formula & symmetry & case & theory & remark & result \\
\hline
monoclinic TiPt$_{7}$ & C2/m & Ta incorporated on the Ti sublattice, 1 in 4 & r²SCAN & - & density of states within about 0.4 eV of the Fermi energy 0.780 states/eV per atom \\
monoclinic ScCu$_{9}$In$_{2}$ & C2/m & - & HSE & - & density of states within about 0.4 eV of the Fermi energy 0.393 states/eV per atom \\
MgNbPt2 & P4/mmm & neutral H interstitial, 32-atom cell & vdW-DF-cx & - & density of states within about 0.4 eV of the Fermi energy 0.423 states/eV per atom \\
Zr2TaNb2VN2 & I4mm & - & MS-PBEl & - & density of states within about 0.4 eV of the Fermi energy 0.744 states/eV per atom \\
monoclinic MgPt$_{7}$Sb$_{2}$P$_{2}$ & C2/m & Ge incorporated on the Sb sublattice, 1 in 8 & GGA-PBEsol & - & density of states within about 0.4 eV of the Fermi energy 0.391 states/eV per atom \\
orthorhombic AuAg$_{2}$ & Fddd & Pd incorporated on the Au sublattice, 1 in 8 & GGA-PBEsol & - & density of states within about 0.4 eV of the Fermi energy 0.307 states/eV per atom \\
rhombohedral Ti$_{7}$C$_{3}$N$_{4}$ & R$\bar{3}$m & B incorporated on the N sublattice (site 2 of 2), 25% B & TM & - & density of states within about 0.4 eV of the Fermi energy 0.343 states/eV per atom \\
tetragonal TiAuAl$_{2}$ & P4/mmm & neutral vacancy on the Au sublattice, 32-atom cell & optB88-vdW & - & density of states within about 0.4 eV of the Fermi energy 0.554 states/eV per atom \\
tetragonal MgTaOs$_{2}$ & P4/mmm & - & MS0 & - & density of states within about 0.4 eV of the Fermi energy 0.619 states/eV per atom \\
monoclinic Hf$_{3}$TaS$_{2}$Se$_{6}$ & P2/m & neutral vacancy on the Hf sublattice (next to 4 S and 2 Se), 36-atom cell & DFT-LDA & doubtful: the cell, or its vacuum, may be too small for this result & density of states within about 0.4 eV of the Fermi energy 0.207 states/eV per atom \\
HfTaN2 & P-3m1 & - & HSE & - & density of states within about 0.4 eV of the Fermi energy 0.336 states/eV per atom \\
Ta5BGe3 & P63/mcm & - & GGA-PBEsol & - & density of states within about 0.4 eV of the Fermi energy 0.423 states/eV per atom \\
tetragonal Ta$_{3}$Nb$_{4}$CN$_{6}$ & I4mm & O incorporated on the N sublattice (site 3 of 6), 8.33% O & GGA-PBEsol & - & density of states within about 0.4 eV of the Fermi energy 0.396 states/eV per atom \\
trigonal RhPt$_{4}$Cu$_{7}$ & P$\bar{3}$m1 & Al incorporated on the Pt sublattice (site 2 of 2), 6.25% Al & MS1 & - & density of states within about 0.4 eV of the Fermi energy 0.544 states/eV per atom \\
HfZr3N4 & P-6m2 & - & GGA-PBEsol & - & density of states within about 0.4 eV of the Fermi energy 0.261 states/eV per atom \\
rhombohedral WSiC$_{2}$ & R3m & - & SCAN & - & density of states within about 0.4 eV of the Fermi energy 0.344 states/eV per atom \\
Ag5Al7 & P2/m & - & GGA-PBEsol & - & density of states within about 0.4 eV of the Fermi energy 0.335 states/eV per atom \\
monoclinic V$_{5}$As$_{3}$ & C2/c & Si incorporated on the As sublattice (next to 2 As and 8 V), 1 in 12 & r²SCAN & doubtful: the average over energy may be far from the value at the Fermi level itself, and can even change the other way & density of states within about 0.4 eV of the Fermi energy 0.707 states/eV per atom \\
monoclinic Sc$_{4}$Ni$_{4}$Ga$_{3}$Si & P2/m & - & GGA-PBEsol & - & density of states within about 0.4 eV of the Fermi energy 0.739 states/eV per atom; G$_{VRH}$ 72.55 GPa; Young's modulus (Voigt–Reuss–Hill average) 184.3 GPa; max. Γ phonon freq. (computed cell) 374.5 cm^-1; excess enthalpy over a mechanical mixture of Imma ScNiGa and Imma ScNiSi 0.925 meV atom⁻¹; ν$_{VRH}$ 0.270 \\
HfSnS3Te & P3m1 & Sb substituting for S (site 2 of 3), 1 in 12 & GGA-PBEsol & doubtful & density of states within about 0.4 eV of the Fermi energy 0.298 states/eV per atom \\
tetragonal V$_{4}$Cr$_{3}$Ga & P4/mmm & - & r²SCAN & - & density of states within about 0.4 eV of the Fermi energy 0.819 states/eV per atom \\
tetragonal NpNi$_{2}$Si$_{2}$ & I4/mmm & - & DFT-LDA & - & density of states within about 0.4 eV of the Fermi energy 1.732 states/eV per atom; highest spin moment of any atom 3.173 μ_B \\
orthorhombic Pd$_{2}$B & Pnnm & C incorporated on the B sublattice, 1 in 8 & HSE & - & density of states within about 0.4 eV of the Fermi energy 0.211 states/eV per atom \\
Mo6RhPb & Pm-3 & - & MS-PBEl & - & density of states within about 0.4 eV of the Fermi energy 0.824 states/eV per atom \\
V4Al5 & I4/mmm & - & GGA-PBEsol & - & density of states within about 0.4 eV of the Fermi energy 0.725 states/eV per atom \\
triclinic Fe$_{5}$NiIr$_{5}$Ga & P1 & - & GGA-PBEsol & not the ground state & density of states within about 0.4 eV of the Fermi energy 1.158 states/eV per atom; spin polarisation in the vicinity of the Fermi level 1.26 %; highest spin moment of any atom 2.520 μ_B; excess enthalpy over a mechanical mixture of C2/m Fe$_{5}$Ni$_{6}$Ga and C2/m Fe$_{5}$Ir$_{6}$Ga 7.945 meV atom⁻¹ \\
tetragonal Sc$_{4}$AsSe$_{3}$ & I4/mmm & Sb incorporated on the As sublattice, 1 in 4 & GGA-PBEsol & - & density of states within about 0.4 eV of the Fermi energy 0.514 states/eV per atom \\
trigonal Y$_{3}$AuAl$_{3}$Ge$_{2}$ & P31m & - & MS-B86bl & - & density of states within about 0.4 eV of the Fermi energy 0.435 states/eV per atom \\
monoclinic Ti$_{10}$VSb$_{5}$ & C2 & neutral vacancy on the Sb sublattice (next to 8 Ti and 2 V), 32-atom cell & DFT-LDA & doubtful: the average over energy may be far from the value at the Fermi level itself, and can even change the other way & density of states within about 0.4 eV of the Fermi energy 1.116 states/eV per atom \\
tetragonal Nb$_{2}$Ru$_{3}$Al & P4/mmm & - & rVV10 & - & density of states within about 0.4 eV of the Fermi energy 0.862 states/eV per atom \\
orthorhombic Ba$_{2}$CuSn$_{3}$ & Fmmm & neutral vacancy on the Ba sublattice (next to 4 Cu and 8 Sn), 24-atom cell & GGA-PBEsol & - & density of states within about 0.4 eV of the Fermi energy 0.479 states/eV per atom \\
CuAuO2 & I4122 & Cd substituting for Au, 1 in 8 & DFT-LDA & - & density of states within about 0.4 eV of the Fermi energy 0.451 states/eV per atom \\